First-principles data

* amorphous InGaZnO4 (cooled at 3 K/ps), Zn atom (bonded to 4 O; 2.72 Å from the defect) at interstitial H (charge +1; as a hydroxyl; nearest metals In at 2.5 Å, In at 2.7 Å, In at 2.7 Å, Zn at 2.7 Å and Ga at 2.7 Å): LAK on r2SCAN geometries (remark: such values missed their lab check; a learned potential made the glass; the sign means little, as η is near 1) zinc-67 quadrupolar coupling C_Q -15.0 MHz
* amorphous In-Zn-O with In:Zn = 1:3, Zn atom (bonded to 4 O; 2.30 Å from the defect) at an O vacancy (charge 0; the missing O was bonded to 1 In and 3 Zn; nearest metals In at 1.7 Å, Zn at 1.8 Å, Zn at 1.9 Å, Zn at 2.3 Å and Zn at 3.4 Å): HSE06 on r2SCAN geometries (remark: such values missed their lab check; a learned potential made the glass) zinc-67 quadrupolar coupling C_Q 26.1 MHz
* amorphous In-Ga-Zn-O (In:Ga:Zn = 1:3:2), Zn atom (bonded to 5 O; 3.44 Å from the defect) at an O vacancy holding one H (charge -1; as H on metal; the missing O was bonded to 3 Ga; nearest metals Ga at 1.6 Å, Ga at 1.8 Å, Ga at 2.1 Å, Ga at 3.4 Å and Ga at 3.6 Å): DFT (r2SCAN) (remark: such values missed their lab check; a learned potential made the glass; metals trap two of the electrons, and in HSE06 such forms are almost never as stable as charge +1) zinc-67 quadrupolar coupling C_Q -18.8 MHz, η (EFG) 0.63
* amorphous In-Ga-Zn-O (In:Ga:Zn = 1:3:6), Zn atom (bonded to 4 O at 1.92 to 2.00 Å), quenched sample no. 4, free of defects: LAK on r2SCAN geometries (remark: such values missed their lab check; a learned potential made the glass) zinc-67 quadrupolar coupling C_Q 14.2 MHz
* amorphous In-Ga-Zn-O (In:Ga:Zn = 3:1:2), Zn atom (neighbours O at 1.90, 1.91 and 2.04 Å; H at 1.68 Å; nearest metal Zn at 2.92 Å; 1.68 Å from the defect) at an O vacancy holding one H (charge -1; as H on metal; the missing O was bonded to 3 In and 1 Zn; nearest metals Zn at 1.7 Å, In at 2.1 Å, In at 2.4 Å, In at 2.5 Å and In at 3.5 Å): HSE06 on r2SCAN geometries (remark: such values missed their lab check; a learned potential made the glass; it may ionize in a larger cell; metals trap two of the electrons, and in HSE06 such forms are almost never as stable as charge +1) zinc-67 quadrupolar coupling C_Q -19.7 MHz, η (EFG) 0.75
* amorphous In-Ga-Zn-O (In:Ga:Zn = 1:1:2), Zn atom (bonded to 4 O; to 5 O without the defect; 2.18 Å from the defect) at an O vacancy holding one H (charge -1; as H on metal; the missing O was bonded to 1 In, 1 Ga and 2 Zn; nearest metals In at 1.7 Å, In at 2.1 Å, Zn at 2.2 Å, Ga at 2.7 Å and Zn at 3.2 Å): DFT (r2SCAN) (remark: such values missed their lab check; a learned potential made the glass; metals trap two of the electrons, and in HSE06 such forms are almost never as stable as charge +1; includes a lasting rearrangement of the glass) zinc-67 quadrupolar coupling C_Q 42.6 MHz, η (EFG) 0.15
* amorphous In-Ga-Zn oxide (In:Ga:Zn = 1:1:4), Zn atom (bonded to 4 O at 1.92 to 2.09 Å), defect-free, quenched sample 1: DFT (r2SCAN) (remark: such values missed their lab check; a learned potential made the glass) zinc-67 quadrupolar coupling C_Q 20.1 MHz, η (EFG) 0.62